Mo at the Σ9 (221)[1-10] symmetric tilt grain boundary in fcc Cu, substituting on the most open Cu site, one solute atom per 0.77 nm²; DFT-r2SCAN (remark: this method missed its lab check); energy of the segregated solute minus that of the solute on a substitutional site in bulk Cu -0.20 eV